With HSE06 on r²SCAN geometries, we obtain for an In atom (neighbours O at 2.00, 2.07, 2.16, 2.18 and 2.46 Å; nearest metal Ga at 3.09 Å; 5.09 Å from the defect) at an O vacancy holding one H (charge 0; as H on metal; the missing O was bonded to 2 In and 1 Ga; nearest metals Ga at 2.0 Å, In at 2.1 Å, In at 2.2 Å, In at 3.2 Å and Zn at 3.3 Å) in amorphous In-Ga-Zn oxide (In:Ga:Zn = 1:2:1) (remark: not checked against measurements; a learned potential made the glass; it may ionize in a larger cell; this method's Ga and In couplings were 30 to 70% too small in two measured radicals; the isotropic part lacks core polarization; this form is never the stable one in HSE06) an isotropic hyperfine parameter a for In-115 of 112 MHz, a principal value of A(¹¹⁵In) with the smallest magnitude of 109 MHz, a ¹¹⁵In A-tensor principal value (middle by absolute value) of 110 MHz and a largest-magnitude eigenvalue of the In-115 hyperfine matrix of 116 MHz. With HSE06 on r²SCAN geometries, we obtain for an In atom (neighbours O at 2.08, 2.12, 2.29 and 2.33 Å; nearest metal Ga at 3.09 Å; 3.02 Å from the defect) with the most spin in its sphere at an O vacancy holding one H (charge 0; as H on metal; the missing O was bonded to 1 In and 2 Ga; nearest metals Ga at 1.7 Å, Ga at 2.1 Å, In at 3.0 Å, Ga at 3.2 Å and Ga at 3.3 Å) in In-Ga-Zn oxide (amorphous, 1:4:1 metal atomic ratio) (remark: not checked against measurements; a learned potential made the glass; it may ionize in a larger cell; this method's Ga and In couplings were 30 to 70% too small in two measured radicals; the isotropic part lacks core polarization; this form is never the stable one in HSE06) an isotropic hyperfine parameter a for In-115 of 7671 MHz, a principal value of A(¹¹⁵In) with the smallest magnitude of 7587 MHz, a ¹¹⁵In A-tensor principal value (middle by absolute value) of 7593 MHz and a largest-magnitude eigenvalue of the In-115 hyperfine matrix of 7833 MHz.